First-principles data

DFT (PBEsol) run on Al atom adsorbed on the Al termination of Os2Al3-type Ru2Al3(101), most stable termination, unreconstructed (remark: the same calculation in r2SCAN missed its lab check on pure metals' adatoms; this ideal face wouldn't be stable in equilibrium; uses lower magnetic states in which it wasn't relaxed) finished: migration energy barrier in the [010] direction = 1.04 eV
B2GP-PLYP-D3(BJ)//ωB97X-D3(BJ) run on gaseous VMe, name: methylvanadium (remark: not checked against measurements; a structure keeps a stray imaginary mode) finished: adiabatic ionization energy (AIE) = 6.66 eV
r2SCAN meta-GGA run on a-InGaZnO (In:Ga:Zn = 2:3:1), Ga atom (neighbours O at 1.85, 1.86, 1.89 and 2.07 Å; H at 1.84 Å; nearest metal Zn at 2.94 Å; 1.84 Å from the defect) at an O vacancy holding one H (charge 0; as H on metal; the missing O was bonded to 1 In and 2 Ga; nearest metals In at 1.8 Å, Ga at 1.9 Å, Ga at 2.4 Å, Zn at 2.8 Å and In at 3.0 Å) (remark: a learned potential made the glass; this form is never the stable one in HSE06) finished: s contribution to the local spin moment in the PAW sphere = 0.010 electrons, p contribution to the atom's net spin in its projector augmented-wave (PAW) sphere = 0.017 electrons, atomic d spin population ρd within the PAW radius = 0.014 electrons
LDA on r²SCAN+rVV10 geometries run on Ta in place of Al at the 180° domain wall on (21-30) in wurtzite AlN, an IDB* with a kink every 2½ cells, whose step moves those kinks, charge +2, one defect per 82 Å² of wall (remark: not checked against measurements; uncorrected for its images' field, which can attract the wall) finished: energy barrier for the domain wall to step through the defect in the easier direction = 0.633 eV, migration barrier for the domain-wall step through the defect, harder direction = 0.635 eV, overall barrier to wall passage through the defect, lower-barrier direction = 1.082 eV, ΔE_barrier for the DW to pass the defect, overall, harder direction = 1.115 eV
HSE06 hybrid DFT run on Al on Ti's site in a stack of amorphous HfO2 between Ti3AlC(001) electrodes, in the electrode's outer plane at interface 1, at a site bonded to 4 Al + 1 C + 1 O, 7.2×10¹³ per cm² (remark: one site in one model; run without spin; a hybrid's energy for a metal is a doubtful reference; not checked against measurements) finished: formation enthalpy at the electrode's Fermi energy, relative to fcc Al and hcp Ti metals = 0.82 eV
B2GP-PLYP-D3(BJ)//ωB97X-D3(BJ) run on gaseous Ni(CO)3(OH2), name: aquatricarbonylnickel (remark: not checked against measurements; spin-contaminated) finished: adiabatic electron affinity (anion is a weakly bound complex of fragments) = 0.87 eV, anion vertical detachment energy (anion consists of loosely bound fragments) = 1.37 eV
PBE0-D3(BJ)/SMD//B3LYP-D4 with 12 explicit outer waters run on [Ir(H2O)6]³⁺ + NH2OH ⇌ [Ir(NH2OH)(H2O)5]³⁺ + H2O in water, ligand, in any protonation state: hydroxylamine (remark: the same calculation in ωB97M-V/SMD missed its lab check; the method's mean absolute error on like measurements is 2.2 log units) finished: log K for binding at 25 °C = 11.9
scalar-relativistic r²SCAN run on free pair of neutral ruthenium and lanthanum atoms, lowest state identified, negative values mean the lanthanum end is negative finished: dipole moment at a separation of 1.4 Å = 4.46 D, dipole moment at a separation of 1.5 Å = 4.52 D, dipole moment at a separation of 1.6 Å = 4.38 D, dipole moment at a separation of 1.8 Å = 3.91 D, dipole moment at a separation of 2 Å = 3.56 D
HSE06 hybrid DFT run on near-interface N vacancy in Al2O3/GaN(0001), 4.1 Å deep in GaN from interface 1, the Ga-polar (0001) face of GaN in contact with Al2O3, 4-fold Ga coordinated (remark: one site in one model; this method missed its lab check) finished: vertical charge transition level above the GaN VBM (charge +1 → 0) = 3.63 eV, structural relaxation energy after vertical charging, q = +1 to q = 0 = 0.68 eV, vertical charge transition level above the GaN VBM (charge 0 → +1) = 2.13 eV, structural relaxation energy after vertical charging, q = 0 to q = +1 = 0.83 eV, offset ΔQ of the potential energy minima in the configuration coordinate diagram, +1/0 = 3.4 amu^½ Å
r²SCAN with half a core hole run on amorphous InGaZnO4, O atom (neighbours Ga at 1.92 Å (which has 4 O), Zn at 2.08 Å (4 O), Zn at 2.08 Å (4 O), In at 2.18 Å (5 O)), defect-free, quenched sample 4, 1 eV broadening, energy scale calibrated to ZnO's measured peak (remark: not checked against measurements; a learned potential made the glass) finished: O K-edge peak absorption cross section (single peak) = 1.41 Mb
HSE06 hybrid DFT run on diamond cubic Si (Fd-3m), Al on Si's site next to B on Si's site, in its lowest form at each charge (remark: the pair may not be bound) finished: Fermi level above EV at which the stable charge state changes between -1 and -2, for a hydrostatic volume change of -1.5% = 0.448 eV, Fermi level above EV at which the stable charge state changes between -1 and -2, for a hydrostatic volume change of +1.5% = 0.468 eV, thermodynamic transition level -1/-2 above the valence band edge for -2% biaxial strain on (001), in the most stable defect orientation = 0.380 eV, thermodynamic transition level -1/-2 above the valence band edge for +2% biaxial strain on (001), in the most stable defect orientation = 0.331 eV, (-1/-2) charge transition level above the VBM at -1% strain under uniaxial stress along [110], most favorable defect orientation = 0.403 eV, (-1/-2) charge transition level above the VBM at +1% strain under uniaxial stress along [110], most favorable defect orientation = 0.437 eV
r2SCAN meta-GGA run on non-crystalline In-Zn oxide of metal composition In:Zn = 1:2, O atom (bonded to 3 In and 1 Zn; 2.65 Å from the defect) at an O vacancy holding one H (charge +1; as H on metal; the missing O was bonded to 1 In and 2 Zn; nearest metals Zn at 1.9 Å, In at 2.0 Å, Zn at 2.0 Å, In at 3.2 Å and Zn at 3.3 Å) (remark: such values missed their lab check; a learned potential made the glass) finished: ¹⁷O C_Q = 2.75 MHz, EFG asymmetry parameter η = 0.33
RPBE//r²SCAN+rVV10 run on pristine Ir(111), MoO2Cl2 adsorbed, surface cell area 1.02 nm² (remark: not checked against measurements; the adsorbed molecule has a nearly broken bond) finished: molecular adsorption energy (negative if bound) = -0.08 eV
DFT (PBEsol) run on polar orthorhombic (Pca21) ZrO2 with Sc on 3.12% of the cation sites and V on 3.12% of the cation sites, stress-free, Zr30ScVO64 SQS supercell, one configuration (remark: not checked against measurements) finished: bulk modulus K (VRH) = 191 GPa, shear modulus (Voigt–Reuss–Hill average) = 95 GPa
r2SCAN meta-GGA run on a-InGaZnO (In:Ga:Zn = 5:1:6), In atom (with a share of the trapped electrons; neighbours O at 2.14, 2.17, 2.19 and 2.46 Å; nearest metal Zn at 2.54 Å; 1.52 Å from the defect) at an O vacancy (charge 0; the missing O was bonded to 1 In and 3 Zn; nearest metals In at 1.5 Å, Zn at 1.5 Å, Zn at 2.4 Å, Zn at 2.9 Å and In at 3.5 Å) (remark: such values missed their lab check, which had only other elements; a learned potential made the glass; it may ionize in a larger cell) finished: ¹¹⁵In C_Q = -170 MHz, EFG asymmetry parameter η = 0.55
harmonic transition-state theory on RPBE//rev-vdW-DF2 run on the reaction COH* → OH* + C* on Al/Sc-terminated Al3Sc(111) (remark: an adsorbed atom has sunk below the surface; no saddle, as the path falls straight to the products) finished: log10 of the reverse reaction rate per site in s⁻¹ at unit coverages and 300 °C = -10.0